When Ca-Nb co-doped wurtzite GaN with 25% Ca and 12.5% Nb on the cation sites (unstressed, disorder represented by a single Ga30Ca12Nb6N48 quasirandom cell) is calculated with PBEsol (remark: the same calculation in r2SCAN+rVV10 missed its lab check), the in-plane optical dielectric constant (perpendicular to c) is 6.66 and the εzz^∞ (z ∥ c) is 6.65.
When Zn0.67Mg0.33O (wurtzite), La content 4.17% of cation sites, compensating cation vacancies 2.08% of cation sites (unstressed, disorder represented by a single Zn29Mg16La2O48 quasirandom cell) is calculated with r²SCAN (remark: the same calculation in r2SCAN+rVV10 missed its lab check), the in-plane optical dielectric constant (perpendicular to c) is 3.63 and the εzz^∞ (z ∥ c) is 3.70.